First-principles data

scalar-relativistic r2SCAN run on free pair of neutral osmium and mercury atoms, lowest-lying state found, rV(r)/(Z_1Z_2) in atomic units (remark: not checked against measurements) finished: Coulomb screening function at an internuclear distance of 1 Å = 0.00389, Coulomb screening function at an internuclear distance of 1.1 Å = 0.00270